Calculated properties

In the lab, unstrained NbC0.5 (alloy, orthorhombic) shows a band gap of 0 eV (a metal, no gap).
Q: What does rev-vdW-DF2 give for Nb2C [P-3m1, trigonal] (+3.6% shear strain between [1-100] and [11-20])?
A: The theoretical bandgap energy is 0.00 eV.

Task: estimate the DFT-PBEsol result for In4Al3P5As2 [R3m] (+2% uniaxial strain along [11-20]).
Answer: E_strained − E_unstrained 2.728 meV atom⁻¹ and uniaxial stress σ (positive in tension) 1.826 GPa

Task: estimate the MVS result for Ca3SeTe2 [P-3m1, trigonal] (on the lattice of Ca3STe2).
Answer: effective mass of electrons 0.36 m₀

Q: What does r²SCAN+rVV10 give for ZnSnSCl2 [Cmcm, orthorhombic] (+0.8% uniaxial strain along [001])?
A: The longest Sn–X distance (X = first-shell neighbor) is 2.843 Å and the avg. transverse strain εT is -0.241 %.

Task: estimate the vdW-DF2 result for Mg2SiSe4 [P-3m1].
Answer: theoretical direct band gap 1.395 eV

Task: estimate the DFT (r2SCAN) result for LuGe [Cmcm, orthorhombic] (on the lattice of YGe).
Answer: D(E) averaged from about 0.2 eV below to about 0.2 eV above EF 0.434 states/eV per atom, avg. Fermi velocity vF 5.376 10⁵ m/s, isotropic shear modulus μ (Hill approximation) 43.62 GPa, Hill Young's modulus EH 106.1 GPa, Poisson's ratio νH in the Hill approximation 0.216 and speed of sound (longitudinal, polycrystalline) 3.648 km s⁻¹

Task: estimate the PET-OMat-S+D3(BJ) (machine-learned potential) result for LuHI2 [P63/mmc].
Answer: elastic tensor component C44 6.87 GPa and Poisson's ratio νH in the Hill approximation 0.282

Measurements on SiO2 (amorphous) find an electron mass of 0.5 m_e (film, tunnelling effective mass, thermally grown thin oxide, Fowler-Nordheim tunnelling).
Task: estimate the LMBJ result for β-tridymite SiO2 [P63/mmc, hexagonal] (+2.4% shear strain between [1-100] and [0001]).
Answer: effective mass of electrons 0.59 m₀

Task: estimate the BEEF-vdW result for Ir4CuNi3 [Fmm2, orthorhombic].
Answer: average volume per atom 13.2 Å3/atom

Q: What does DFT-PBEsol give for ScPtCoCu [Pmmm, orthorhombic]?
A: The heat of formation is -0.50 eV atom⁻¹.

Q: What does mBEEF give for TaCr5 [Cmmm]?
A: The average volume per atom is 12.1 Å3/atom.

Q: What does mBEEF give for WP [P63/mmc]?
A: The D(E) averaged from about 0.2 eV below to about 0.2 eV above EF is 0.688 states/eV per atom.

Q: What does DFT (r2SCAN) give for KLa2NbO6 [C2/m, monoclinic]?
A: The heat of formation is -3.36 eV atom⁻¹.

Q: What does r²SCAN+D3(BJ) give for CH4N2Te [P21212, orthorhombic] (at 0.5 GPa) (remark: doubtful)?
A: The cell parameter a is 4.354 Å.

Q: What does r²SCAN+D3(BJ) give for As4Te3 [R-3m, rhombohedral]?
A: The D(E) averaged from about 0.2 eV below to about 0.2 eV above EF is 0.082 states/eV per atom.

Task: estimate the DFT (r2SCAN) result for Ti5Ni3Pd3Al [Imm2, orthorhombic] (at 9 GPa).
Answer: cell parameter a 4.048 Å, unit-cell parameter b 11.90 Å, c-axis length 6.743 Å, mass density 7.785 g/cm3, mean nearest-neighbour distance 2.542 Å and minimum first-shell coordination distance d_min of Al 2.482 Å